| Formula | Space group | System | Theory | Remark | Result |
|---|---|---|---|---|---|
| layered hexagonal (held flat) ZnO with In on 8.33% of the cation sites and compensating vacancies on 4.17% of the cation sites | - | stress-free, one quasi-random Zn42In4O48 cell | r²SCAN | not checked against measurements | lattice constant a 3.444 Å; lattice constant c 4.506 Å |
| non-crystalline In–Ga–Zn oxide with [In]:[Ga]:[Zn] = 1:4:1 | - | O atom (bonded to 1 In and 2 Ga; 2.42 Å from the defect) at interstitial H (charge -1; as H on metal; nearest metals Ga at 1.7 Å, Ga at 1.8 Å, Ga at 2.7 Å, Ga at 2.9 Å and Zn at 3.2 Å) | HSE06 on r2SCAN geometries | such values missed their lab check; a learned potential made the glass; usually not the lowest form at this charge | quadrupole coupling C_Q of ¹⁷O 4.05 MHz |
| iridium monosilicide | Pnma, orthorhombic | suspended (101)-oriented film, 0.83 nm in thickness,, 12 atomic layers, both faces Ir-terminated and cut 0.21 Å above the next Si layer | r²SCAN | magnetic here, unlike the bulk, perhaps spuriously; functionals differ widely on its moments | density of states at the Fermi level 0.427 states/(eV atom) |
| cubic boron nitride | - | Mg-for-B substitution next to a vacant N site (MgB–VN), charge -1, spin 1/2, about Cs symmetry, nucleus: Mg with 3 N at 1.93 to 1.95 Å, part of the defect, 2.28 Å from the atom with the most spin | HSE06 | - | quadrupole coupling eQVzz/h of ²⁵Mg -12.5 MHz; field-gradient asymmetry η 0.80; net spin on the atom (in its Voronoi cell) 0.083 electrons; net p spin on the atom (in its PAW sphere) 0.016 electrons; net d spin on the atom (in its PAW sphere) 0.015 electrons |
| formation of [Sb(C4H4O6)(OH)4]⁻ and 2 H2O from [Sb(OH)6]⁻ and C4H6O6 in water | - | ligand, in any protonation state: L-tartrate | ωB97M-V/SMD//B3LYP-D4 with 12 explicit outer waters | not checked against measurements, and ωB97M-V/SMD's mean absolute error on binding constants is 2.5 log units | log10 of the equilibrium constant at 25 °C 8.0; standard Gibbs energy of reaction at 25 °C -45.9 kJ/mol |
| W–N bond cleavage in WO2(OH)-NHWO2OH (a cluster model of an oxidized tungsten nitride surface) by HF in aqueous solution | - | 3 further explicit waters, etchant at 1 mol/L, a path on which the metal first binds the new group | ωB97M-V/SMD//B3LYP-D4 | this method missed its lab check; the change with temperature is unreliable; the metal has fewer neighbors than in many solids, so may react far more easily than its film; the metal may hold too few waters; ωB97M-V's barriers on metals are below measured ones; forms with a further bridge, which can be much lower, were left out | Gibbs energy barrier at 80 °C (largest rise from the reactants or any minimum reached first) 7.2 kJ/mol; log10 of the Eyring rate per bond in s⁻¹ (80 °C, 1 mol/L of etchant) 11.8 |
| wurtzite GaN | P63mc | As on N's site next to interstitial F, charge 0, spin 1/2, about Cs symmetry, nucleus: As with 1 F at 2.15 Å and 4 Ga at 2.30 to 2.40 Å, part of the defect and with the most spin | DD-PBE0 on HSE06 geometries | this charge is never the stable one; the isotropic part lacks core polarization | isotropic ⁷⁵As hyperfine coupling a 44.8 MHz; axial ⁷⁵As hyperfine coupling b (A∥ = a + 2b) 167 MHz |
| (110) face of In0.5Ga0.5As with no preadsorbed species | - | etch step CH3F(g) → CH3 (on 1 As) + F (on 1 Ga) (CH3F breaking its C-F bond), 1.46 nm² cell | transition-state theory on r2SCAN+rVV10 | not checked against measurements; the alloy is an ordered stand-in | log10 of the rate of crossing the barrier in s⁻¹ (from the gas at 1 Torr, per free site, 25 °C) -1.6; log10 of the rate of crossing the barrier in s⁻¹ (from the gas at 1 Torr, per free site, 250 °C) -0.2; log10 of the rate of crossing the barrier in s⁻¹ (from the gas at 1 Torr, per free site, 600 °C) 0.8; log10 of the rate constant of crossing the barrier in s⁻¹ (from the adsorbed state, 25 °C) 0.2; log10 of the rate constant of crossing the barrier in s⁻¹ (from the adsorbed state, 250 °C) 4.6; log10 of the rate constant of crossing the barrier in s⁻¹ (from the adsorbed state, 600 °C) 7.0 |
| amorphous ternary oxide containing indium and zinc in a mole ratio of 2 to 1 | - | In atom (with a share of the trapped electrons; neighbours O at 2.11, 2.21, 2.27 and 2.52 Å; nearest metal In at 2.86 Å; 1.65 Å from the defect) at an O vacancy (charge 0; the missing O was bonded to 3 In and 1 Zn; nearest metals In at 1.6 Å, Zn at 1.8 Å, In at 2.0 Å, In at 2.9 Å and In at 3.7 Å) | r²SCAN | such values missed their lab check, which had only other elements; a learned potential made the glass; includes a lasting rearrangement of the glass; the sign means little, as η is near 1 | quadrupole coupling C_Q of ¹¹⁵In 311 MHz; field-gradient asymmetry η 0.99 |
| Si-site Sb at the coincidence heterointerface of CoSi2(111) (Si termination) with Ti(0001) | - | one solute atom per 0.86 nm², matched at 7:12 surface cells, rotated by 10.9°, Ti strained by -2.2% and -2.2% | PBEsol | the same calculation in r2SCAN missed its lab check; an idealized interface, with no sites tried inside the Ti; the partner has distorted; the fracture surfaces are metastable; the interface was relaxed in a higher electronic state; the conductor would break within itself first | Rice-Wang change in the work of separation per solute atom (negative if embrittling) (solute on the CoSi2 fracture surface) -1.52 eV |
| initially adsorbate-free CoSi2(111) with an outermost Si-Co-Si trilayer, bearing 3.6 adsorbed N atoms per nm² | - | reaction NH3(g) → N(surface) + 3/2 H2(g), 1.10 nm² cell | r2SCAN+rVV10 | not checked against measurements; a rebuilt layer, which a real surface needn't reach; this coverage is unstable against its neighbours, or a lower structure was missed | mean reaction energy (from zero up to this coverage) 0.50 eV |
| transition state of the gas-phase silylation MoH2(EtCp)2 + SiH4 → MoH2(EtCp)(SiH3) + EtCpH | - | singlet path; EtCpH: 1-ethylcyclopentadiene | ωB97X-D3(BJ) | - | magnitude of the imaginary frequency 697 cm-1; Mo-H distance (additional bond between the two reactants) 1.72 Å; Mo-H Mayer bond order (additional bond between the two reactants) 0.51; H-Si distance (additional bond between the two reactants) 2.04 Å; H-Si Mayer bond order (additional bond between the two reactants) 0.19; total Hirshfeld charge on the first reactant's atoms 0.19 e |